Relaxed structures from a DFT study of atomic H adsorbed on Al/Sc-terminated Al3Sc(111) precovered with 2.5 acac per nm²

They can include metastable forms and reference structures, such as a clean host or a free molecule. Learned potentials proposed many of the starting structures, and made any amorphous part.

A slab (Al84C25H36O10Sc28), relaxed in rev-vdW-DF2 with the first 56 atoms held:
183
Lattice="15.3199 0 0 -7.66 13.2674 0 0 0 25" pbc="T T F"
Sc 0 0 6
Al 7.66 0 6
Al 2.736 0.948 6
Al 10.396 0.948 6
Sc 5.471 1.895 6
Al 13.131 1.895 6
Al 0.547 2.843 6
Al 8.207 2.843 6
Al 3.283 3.791 6
Sc 10.943 3.791 6
Al -1.641 4.738 6
Al 6.019 4.738 6
Sc 1.094 5.686 6
Al 8.754 5.686 6
Al -3.83 6.634 6
Al 3.83 6.634 6
Al -1.094 7.581 6
Sc 6.566 7.581 6
Al 1.641 8.529 6
Al 9.301 8.529 6
Sc -3.283 9.477 6
Al 4.377 9.477 6
Al -0.547 10.424 6
Al 7.113 10.424 6
Al -5.471 11.372 6
Sc 2.189 11.372 6
Al -2.736 12.32 6
Al 4.924 12.32 6
Al 6.019 0.316 8.364
Al 13.678 0.316 8.364
Al 1.094 1.264 8.364
Sc 8.754 1.264 8.364
Al 3.83 2.211 8.364
Al 11.49 2.211 8.364
Sc -1.094 3.159 8.364
Al 6.566 3.159 8.364
Al 1.641 4.107 8.364
Al 9.301 4.107 8.364
Sc 4.377 5.054 8.364
Al 12.037 5.054 8.364
Al -0.547 6.002 8.364
Al 7.113 6.002 8.364
Al 2.189 6.95 8.364
Sc 9.848 6.95 8.364
Al -2.736 7.897 8.364
Al 4.924 7.897 8.364
Sc 0 8.845 8.364
Al 7.66 8.845 8.364
Al -4.924 9.793 8.364
Al 2.736 9.793 8.364
Al -2.189 10.74 8.364
Sc 5.471 10.74 8.364
Al 0.547 11.688 8.364
Al 8.207 11.688 8.364
Sc -4.377 12.636 8.364
Al 3.283 12.636 8.364
Sc 8.77 10.094 10.621
Al 4.388 0.649 10.716
Al 7.087 1.588 10.69
Al 12.564 3.483 10.749
Al -0.016 4.423 10.737
Sc 7.664 4.423 10.665
Al 2.72 5.357 10.708
Sc 3.325 8.193 10.733
Al -3.806 11.038 10.734
Al 3.834 11.061 10.699
Al 1.665 12.951 10.738
Sc 12.076 0.658 10.765
Al -0.51 1.578 10.796
Al 9.821 2.493 10.789
Al 4.903 3.528 10.775
Al 10.374 5.358 10.781
Al 5.488 6.322 10.839
Sc -2.18 6.367 10.803
Al 0.558 7.281 10.758
Al 8.186 7.268 10.782
Al -4.384 8.191 10.78
Al 6.042 9.143 10.753
Al -1.621 9.167 10.811
Al 1.117 10.095 10.755
Sc -1.032 12.022 10.755
Al 6.558 11.976 10.833
Al -6.012 12.941 10.821
Sc 2.223 2.518 10.865
Al -2.774 12.278 12.925
Al -1.747 4.667 12.961
Al 1.711 8.526 13.035
Al 9.329 8.515 13.038
Al 4.416 9.653 13.049
Al 7.155 10.339 13.024
Al -5.484 11.296 13.041
Al 10.354 0.882 13.078
Sc 5.395 1.894 13.089
Al 8.069 2.838 13.069
Al 0.473 2.947 13.072
Al 6.049 4.71 13.052
Sc 1.046 5.723 13.122
Al 8.738 5.698 13.148
Sc 2.172 11.367 13.126
Al 4.885 12.292 13.109
Sc 10.822 3.698 13.166
Al 3.759 6.557 13.193
Sc -3.297 9.434 13.161
Al -0.504 10.416 13.196
Al 7.717 0.187 13.271
Al 13.25 2.022 13.285
Sc 7.664 13.238 13.315
Al 2.794 0.694 13.408
Al 11.366 6.518 13.38
Al -0.959 7.71 13.359
Al 3.278 3.936 13.452
Sc 6.545 7.57 13.454
H 9.021 3.997 14.087
O -2.144 11.018 14.267
O 10.753 1.991 14.482
O 0.593 11.03 14.536
O 4.025 1.439 14.588
O -0.202 6.485 14.643
O -2.229 8.285 14.583
O 6.027 12.747 14.587
O 1.433 0.724 14.748
O 4.732 7.283 14.693
C 12.123 1.945 15.071
C 0.268 12.361 15.097
C 3.637 2.738 15.185
C -3.076 7.236 15.178
H 11.991 4.113 15.385
O 7.295 7.878 15.371
C -2.103 11.636 15.536
H 2.392 12.708 15.482
H 5.723 3.291 15.571
H -4.709 8.623 15.635
C -0.914 6.007 15.725
C 1.45 1.595 15.818
H -4.232 11.812 15.761
C 5.33 12.921 15.76
C -2.215 6.302 15.934
C -0.992 12.314 15.871
C 12.246 0.753 15.964
C 2.403 2.541 15.979
C 12.185 3.182 15.952
C 4.492 7.381 15.995
H 2.388 7.806 15.999
C 1.42 12.758 16.003
C 4.766 3.181 16.11
H 0.349 4.311 16.064
H 2.795 6.089 16.076
C -4.082 7.863 16.133
H 5.091 10.845 16.229
H 8.969 0.531 16.348
H -0.644 1.514 16.291
C -3.344 11.519 16.349
H 13.182 3.304 16.398
C 3.099 7.085 16.441
H 10.555 7.082 16.505
H 4.537 4.163 16.556
C -0.096 5.149 16.63
C 6.83 8.013 16.555
H -3.501 10.484 16.688
C 5.462 11.77 16.704
C 0.334 1.379 16.78
H 11.431 3.118 16.76
H -2.673 5.836 16.81
H -1.014 12.869 16.814
H 11.695 0.802 16.914
H 4.907 2.447 16.925
H 2.292 3.192 16.85
C 5.479 7.763 16.888
H 6.525 11.597 16.946
H 1.473 12.087 16.882
H -3.575 8.325 17.001
H 0.735 5.729 17.064
H 0.358 0.345 17.165
H -3.277 12.172 17.229
H 8.335 9.352 17.262
H -0.701 4.749 17.454
H 3.014 7.118 17.535
H 0.403 2.069 17.631
C 7.803 8.453 17.612
H 4.903 11.949 17.632
H 8.566 7.673 17.763
H 5.186 7.864 17.933
H 7.314 8.664 18.571

A slab (Al84C25H36O10Sc28), relaxed in rev-vdW-DF2 with the first 56 atoms held:
183
Lattice="15.3199 0 0 -7.66 13.2674 0 0 0 25" pbc="T T F"
Sc 0 0 6
Al 7.66 0 6
Al 2.736 0.948 6
Al 10.396 0.948 6
Sc 5.471 1.895 6
Al 13.131 1.895 6
Al 0.547 2.843 6
Al 8.207 2.843 6
Al 3.283 3.791 6
Sc 10.943 3.791 6
Al -1.641 4.738 6
Al 6.019 4.738 6
Sc 1.094 5.686 6
Al 8.754 5.686 6
Al -3.83 6.634 6
Al 3.83 6.634 6
Al -1.094 7.581 6
Sc 6.566 7.581 6
Al 1.641 8.529 6
Al 9.301 8.529 6
Sc -3.283 9.477 6
Al 4.377 9.477 6
Al -0.547 10.424 6
Al 7.113 10.424 6
Al -5.471 11.372 6
Sc 2.189 11.372 6
Al -2.736 12.32 6
Al 4.924 12.32 6
Al 6.019 0.316 8.364
Al 13.678 0.316 8.364
Al 1.094 1.264 8.364
Sc 8.754 1.264 8.364
Al 3.83 2.211 8.364
Al 11.49 2.211 8.364
Sc -1.094 3.159 8.364
Al 6.566 3.159 8.364
Al 1.641 4.107 8.364
Al 9.301 4.107 8.364
Sc 4.377 5.054 8.364
Al 12.037 5.054 8.364
Al -0.547 6.002 8.364
Al 7.113 6.002 8.364
Al 2.189 6.95 8.364
Sc 9.848 6.95 8.364
Al -2.736 7.897 8.364
Al 4.924 7.897 8.364
Sc 0 8.845 8.364
Al 7.66 8.845 8.364
Al -4.924 9.793 8.364
Al 2.736 9.793 8.364
Al -2.189 10.74 8.364
Sc 5.471 10.74 8.364
Al 0.547 11.688 8.364
Al 8.207 11.688 8.364
Sc -4.377 12.636 8.364
Al 3.283 12.636 8.364
Sc 3.292 8.191 10.634
Al 7.114 1.591 10.746
Sc 2.191 2.525 10.656
Al 9.835 2.53 10.735
Al 12.565 3.46 10.707
Sc -2.153 6.297 10.731
Al 0.56 7.224 10.734
Al 6.059 9.134 10.714
Al -1.648 9.169 10.699
Al -3.809 11.066 10.735
Al 6.583 12.026 10.716
Al -6.026 12.972 10.715
Al 4.357 0.602 10.779
Al -0.569 1.637 10.764
Al 4.905 3.468 10.779
Al 0.01 4.419 10.833
Sc 7.663 4.478 10.801
Al 2.724 5.351 10.812
Al 10.406 5.385 10.754
Al 5.464 6.301 10.781
Al 8.226 7.272 10.81
Al -4.358 8.204 10.755
Al 1.081 10.077 10.843
Sc 8.821 10.129 10.755
Al 3.836 11.042 10.831
Sc -1.058 12.04 10.766
Al 1.68 12.941 10.793
Sc 12.072 0.626 10.868
Al 8.116 2.792 12.949
Al 7.079 10.392 12.922
Al -3.768 6.636 13.033
Al 3.85 6.623 13.034
Al -1.073 7.761 13.048
Al 1.663 8.43 13.021
Al 4.393 9.403 13.015
Sc 15.239 0.01 13.084
Al 2.61 0.975 13.08
Al 10.308 1.051 13.084
Al 0.563 2.824 13.058
Sc 10.892 3.833 13.126
Sc -3.317 9.484 13.128
Al -0.615 10.407 13.098
Al -2.792 12.276 13.075
Sc 5.398 1.796 13.163
Al 3.269 3.753 13.19
Al -1.719 4.667 13.19
Sc 6.545 7.55 13.159
Al 9.339 8.524 13.196
Al 7.793 0.123 13.294
Sc 2.194 11.331 13.278
Al -5.421 11.577 13.269
Al 13.114 2.041 13.449
Al 5.865 4.63 13.405
Al 8.885 5.816 13.354
Al 4.996 12.099 13.386
Sc 1.062 5.683 13.462
H 2.776 9.494 14.042
O 7.703 9.129 14.267
O 5.243 0.133 14.488
O -4.885 9.128 14.542
O 9.633 4.581 14.641
O 7.611 6.387 14.571
O 0.493 10.885 14.559
O 6.229 12.817 14.593
O -0.752 5.4 14.693
O 3.651 12.089 14.723
C 6.626 0.094 15.064
C -5.198 10.466 15.09
C 13.491 0.847 15.182
C 6.768 5.349 15.19
H 6.496 2.268 15.374
O 1.808 5.997 15.379
C 7.744 9.764 15.528
H -3.072 10.803 15.477
H 0.249 1.422 15.576
H 5.141 6.747 15.637
C 8.931 4.123 15.737
H 5.617 9.979 15.745
C -0.179 11.064 15.743
C 3.647 12.96 15.79
C 6.693 1.336 15.938
C 8.858 10.44 15.857
C 12.251 0.646 15.965
C 7.634 4.427 15.955
C -0.997 5.504 15.994
H -3.096 5.953 15.994
C -4.045 10.86 15.996
C -0.904 12.174 15.962
C -0.71 1.307 16.11
H 10.184 2.421 16.078
H 12.612 4.231 16.061
C 5.772 5.997 16.143
H -0.445 8.995 16.226
H 1.548 12.875 16.242
C 6.498 9.67 16.336
H -4.151 11.902 16.335
H 7.694 1.457 16.375
C -2.394 5.221 16.434
H 5.093 5.224 16.538
H -0.952 2.288 16.551
C 9.751 3.266 16.642
C 1.341 6.126 16.563
H 6.32 8.639 16.676
C -0.04 9.913 16.687
C 2.52 12.737 16.74
H 5.945 1.275 16.752
H 12.126 1.298 16.833
H 7.182 3.975 16.842
H 8.836 11.01 16.791
H 14.753 0.578 16.93
C -0.012 5.881 16.892
H 1.026 9.719 16.895
H -3.997 10.191 16.877
H -1.434 12.235 16.922
H 6.291 6.474 16.996
H 10.59 3.84 17.067
H 2.542 11.701 17.119
H 6.572 10.324 17.215
H 2.849 7.456 17.284
H 9.149 2.874 17.473
H -2.482 5.248 17.528
H 10.239 0.156 17.596
C 2.315 6.554 17.625
H -0.567 10.104 17.631
H 3.075 5.771 17.768
H -0.308 5.984 17.936
H 1.826 6.758 18.585

A slab (Al84C25H36O10Sc28), relaxed in rev-vdW-DF2 with the first 56 atoms held:
183
Lattice="15.3199 0 0 -7.66 13.2674 0 0 0 25" pbc="T T F"
Sc 0 0 6
Al 7.66 0 6
Al 2.736 0.948 6
Al 10.396 0.948 6
Sc 5.471 1.895 6
Al 13.131 1.895 6
Al 0.547 2.843 6
Al 8.207 2.843 6
Al 3.283 3.791 6
Sc 10.943 3.791 6
Al -1.641 4.738 6
Al 6.019 4.738 6
Sc 1.094 5.686 6
Al 8.754 5.686 6
Al -3.83 6.634 6
Al 3.83 6.634 6
Al -1.094 7.581 6
Sc 6.566 7.581 6
Al 1.641 8.529 6
Al 9.301 8.529 6
Sc -3.283 9.477 6
Al 4.377 9.477 6
Al -0.547 10.424 6
Al 7.113 10.424 6
Al -5.471 11.372 6
Sc 2.189 11.372 6
Al -2.736 12.32 6
Al 4.924 12.32 6
Al 6.019 0.316 8.364
Al 13.678 0.316 8.364
Al 1.094 1.264 8.364
Sc 8.754 1.264 8.364
Al 3.83 2.211 8.364
Al 11.49 2.211 8.364
Sc -1.094 3.159 8.364
Al 6.566 3.159 8.364
Al 1.641 4.107 8.364
Al 9.301 4.107 8.364
Sc 4.377 5.054 8.364
Al 12.037 5.054 8.364
Al -0.547 6.002 8.364
Al 7.113 6.002 8.364
Al 2.189 6.95 8.364
Sc 9.848 6.95 8.364
Al -2.736 7.897 8.364
Al 4.924 7.897 8.364
Sc 0 8.845 8.364
Al 7.66 8.845 8.364
Al -4.924 9.793 8.364
Al 2.736 9.793 8.364
Al -2.189 10.74 8.364
Sc 5.471 10.74 8.364
Al 0.547 11.688 8.364
Al 8.207 11.688 8.364
Sc -4.377 12.636 8.364
Al 3.283 12.636 8.364
Sc 3.292 8.191 10.633
Al 7.114 1.59 10.746
Sc 2.191 2.524 10.655
Al 9.834 2.529 10.735
Al 12.565 3.46 10.706
Sc -2.153 6.297 10.731
Al 0.56 7.224 10.735
Al 6.059 9.133 10.714
Al -1.647 9.168 10.699
Al -3.809 11.065 10.734
Al 6.583 12.025 10.717
Al -6.026 12.971 10.715
Al 4.357 0.601 10.779
Al -0.57 1.637 10.763
Al 4.905 3.467 10.78
Al 0.01 4.419 10.833
Sc 7.663 4.477 10.801
Al 2.723 5.351 10.812
Al 10.406 5.384 10.755
Al 5.463 6.3 10.782
Al 8.226 7.272 10.81
Al -4.359 8.203 10.755
Al 1.081 10.075 10.843
Sc 8.821 10.128 10.754
Al 3.836 11.041 10.83
Sc -1.058 12.039 10.766
Al 1.679 12.94 10.793
Sc 12.071 0.625 10.867
Al 8.115 2.791 12.949
Al 7.079 10.39 12.921
Al -3.768 6.634 13.034
Al 3.848 6.622 13.035
Al -1.073 7.76 13.05
Al 1.664 8.427 13.023
Al 4.394 9.402 13.015
Sc 15.239 0.01 13.084
Al 2.61 0.974 13.079
Al 10.307 1.05 13.083
Al 0.564 2.822 13.056
Sc 10.891 3.83 13.126
Sc -3.317 9.483 13.128
Al -0.616 10.405 13.098
Al -2.792 12.275 13.075
Sc 5.397 1.794 13.163
Al 3.268 3.753 13.19
Al -1.72 4.663 13.187
Sc 6.544 7.549 13.159
Al 9.339 8.522 13.195
Al 7.792 0.121 13.293
Sc 2.194 11.329 13.277
Al -5.421 11.576 13.269
Al 13.115 2.037 13.446
Al 5.864 4.628 13.403
Al 8.884 5.815 13.356
Al 4.994 12.096 13.384
Sc 1.06 5.682 13.467
H 2.777 9.493 14.042
O 7.704 9.127 14.267
O 5.244 0.13 14.488
O -4.885 9.126 14.54
O 9.631 4.579 14.641
O 7.609 6.386 14.572
O 0.494 10.884 14.557
O 6.229 12.807 14.592
O -0.755 5.385 14.694
O 3.649 12.092 14.721
C 6.626 0.091 15.065
C -5.197 10.463 15.089
C 13.498 0.839 15.178
C 6.764 5.347 15.19
H 6.495 2.265 15.374
O 1.801 5.986 15.386
C 7.746 9.76 15.529
H -3.07 10.798 15.476
H 0.26 1.401 15.57
H 5.137 6.743 15.638
C 8.928 4.121 15.737
H 5.619 9.97 15.748
C -0.174 11.062 15.744
C 3.649 12.962 15.788
C 6.692 1.333 15.939
C 8.86 10.436 15.858
C 12.257 0.645 15.962
C 7.631 4.424 15.954
C -1 5.467 15.996
H -3.105 5.885 15.997
C -4.043 10.857 15.995
C -0.901 12.171 15.963
C -0.7 1.293 16.105
H 10.181 2.418 16.076
H 12.628 4.169 16.058
C 5.768 5.992 16.143
H -0.433 8.993 16.229
H 1.55 12.878 16.245
C 6.502 9.662 16.338
H -4.147 11.899 16.334
H 7.693 1.454 16.376
C -2.393 5.163 16.434
H -0.934 2.276 16.546
H 5.088 5.218 16.535
C 9.747 3.262 16.642
C 1.334 6.096 16.572
H 6.327 8.63 16.677
C -0.03 9.913 16.688
C 2.524 12.742 16.741
H 5.943 1.271 16.752
H 12.136 1.297 16.831
H 7.178 3.972 16.84
H 8.838 11.005 16.792
H 14.76 0.563 16.925
C -0.017 5.838 16.898
H 1.037 9.723 16.894
H -3.995 10.188 16.876
H -1.429 12.232 16.924
H 6.285 6.468 16.997
H 10.585 3.836 17.068
H 2.547 11.707 17.122
H 6.575 10.315 17.218
H 2.841 7.42 17.309
H 9.145 2.87 17.472
H -2.482 5.184 17.528
H 10.245 0.162 17.595
C 2.305 6.515 17.64
H -0.554 10.103 17.634
H 3.066 5.73 17.777
H -0.312 5.922 17.944
H 1.814 6.708 18.601

A slab (Al84C25H36O10Sc28), relaxed in rev-vdW-DF2 with the first 56 atoms held:
183
Lattice="15.3199 0 0 -7.66 13.2674 0 0 0 25" pbc="T T F"
Sc 0 0 6
Al 7.66 0 6
Al 2.736 0.948 6
Al 10.396 0.948 6
Sc 5.471 1.895 6
Al 13.131 1.895 6
Al 0.547 2.843 6
Al 8.207 2.843 6
Al 3.283 3.791 6
Sc 10.943 3.791 6
Al -1.641 4.738 6
Al 6.019 4.738 6
Sc 1.094 5.686 6
Al 8.754 5.686 6
Al -3.83 6.634 6
Al 3.83 6.634 6
Al -1.094 7.581 6
Sc 6.566 7.581 6
Al 1.641 8.529 6
Al 9.301 8.529 6
Sc -3.283 9.477 6
Al 4.377 9.477 6
Al -0.547 10.424 6
Al 7.113 10.424 6
Al -5.471 11.372 6
Sc 2.189 11.372 6
Al -2.736 12.32 6
Al 4.924 12.32 6
Al 6.019 0.316 8.364
Al 13.678 0.316 8.364
Al 1.094 1.264 8.364
Sc 8.754 1.264 8.364
Al 3.83 2.211 8.364
Al 11.49 2.211 8.364
Sc -1.094 3.159 8.364
Al 6.566 3.159 8.364
Al 1.641 4.107 8.364
Al 9.301 4.107 8.364
Sc 4.377 5.054 8.364
Al 12.037 5.054 8.364
Al -0.547 6.002 8.364
Al 7.113 6.002 8.364
Al 2.189 6.95 8.364
Sc 9.848 6.95 8.364
Al -2.736 7.897 8.364
Al 4.924 7.897 8.364
Sc 0 8.845 8.364
Al 7.66 8.845 8.364
Al -4.924 9.793 8.364
Al 2.736 9.793 8.364
Al -2.189 10.74 8.364
Sc 5.471 10.74 8.364
Al 0.547 11.688 8.364
Al 8.207 11.688 8.364
Sc -4.377 12.636 8.364
Al 3.283 12.636 8.364
Sc 3.301 8.188 10.639
Al 7.114 1.586 10.745
Sc 2.188 2.518 10.654
Al 9.837 2.532 10.73
Al 12.565 3.466 10.709
Sc -2.144 6.302 10.73
Al 6.043 9.149 10.739
Al -1.639 9.168 10.703
Al -3.81 11.062 10.74
Al 6.583 12.026 10.717
Al -6.028 12.969 10.717
Al 4.356 0.596 10.778
Al -0.57 1.637 10.765
Al 4.903 3.463 10.782
Al 0.009 4.422 10.834
Sc 7.665 4.472 10.806
Al 2.707 5.336 10.781
Al 10.405 5.389 10.76
Al 5.467 6.299 10.778
Al 0.575 7.24 10.769
Al 8.212 7.274 10.811
Al -4.354 8.205 10.76
Al 1.088 10.084 10.834
Sc 8.82 10.126 10.751
Al 3.81 11.067 10.775
Sc -1.059 12.032 10.768
Al 1.672 12.96 10.785
Sc 12.074 0.625 10.874
Al 8.127 2.78 12.949
Al 7.099 10.406 12.919
Al -3.749 6.639 13.041
Al 3.842 6.56 13.008
Al 1.706 8.445 13.023
Al 4.363 9.458 12.993
Sc 15.226 0.016 13.092
Al 2.602 0.969 13.075
Al 10.31 1.065 13.074
Al 0.56 2.821 13.059
Sc 10.891 3.845 13.129
Sc 6.523 7.546 13.147
Al -1.051 7.763 13.056
Sc -3.309 9.476 13.134
Al -0.589 10.401 13.11
Al -2.795 12.265 13.079
Sc 5.392 1.785 13.16
Al 3.266 3.736 13.182
Al -1.714 4.67 13.197
Al 9.329 8.52 13.205
Al 7.777 0.116 13.256
Sc 2.2 11.35 13.306
Al -5.43 11.576 13.285
Al 5.87 4.606 13.408
Al 8.875 5.833 13.378
Al 4.988 12.075 13.416
Al 13.11 2.046 13.457
Sc 1.077 5.676 13.466
H 4.776 8.017 14.036
O 7.686 9.134 14.263
O 5.246 0.127 14.487
O -4.893 9.146 14.54
O 7.557 6.36 14.576
O 0.549 10.885 14.581
O 6.215 12.812 14.606
O 9.655 4.627 14.655
O -0.736 5.399 14.697
O 3.617 12.112 14.751
C 6.635 0.087 15.045
C -5.225 10.473 15.106
C 13.489 0.847 15.19
C 6.751 5.296 15.206
H 6.51 2.262 15.347
O 1.829 5.99 15.38
C 7.724 9.742 15.538
H -3.102 10.83 15.494
H 0.255 1.403 15.575
C 8.957 4.133 15.741
H 5.075 6.624 15.696
H 5.604 10.001 15.772
C -0.151 11.068 15.751
C 3.634 12.984 15.818
C 6.717 1.332 15.913
C 8.835 10.415 15.881
C -0.895 12.169 15.946
C 12.252 0.658 15.982
C 7.652 4.397 15.958
C -0.98 5.515 15.997
H -3.081 5.951 15.993
C -4.075 10.871 16.015
C -0.704 1.299 16.113
H 10.266 2.47 16.071
H 12.638 4.232 16.083
C 5.744 5.896 16.179
H -0.393 8.997 16.237
H 7.725 1.457 16.331
C 6.475 9.625 16.339
H 1.538 12.917 16.288
C -2.374 5.23 16.442
H -4.193 11.909 16.365
H -0.933 2.285 16.55
C 9.796 3.291 16.643
H 5.109 5.089 16.577
C 1.358 6.147 16.559
H 6.269 8.577 16.603
H 5.982 1.277 16.739
C -0.021 9.925 16.705
H 7.217 3.923 16.841
H 8.813 10.959 16.83
C 2.514 12.777 16.779
H 14.755 0.572 16.934
H 12.142 1.311 16.852
C 0.004 5.908 16.889
H 1.041 9.753 16.949
H -4.019 10.195 16.889
H -1.45 12.225 16.893
H 6.257 6.385 17.03
H 10.607 3.888 17.09
H 2.532 11.744 17.165
H 2.841 7.516 17.257
H 6.567 10.213 17.262
H 9.197 2.864 17.458
H -2.462 5.272 17.535
H 10.246 0.201 17.629
C 2.327 6.607 17.611
H -0.581 10.112 17.63
H 3.106 5.842 17.758
H -0.292 6.026 17.931
H 1.839 6.811 18.572
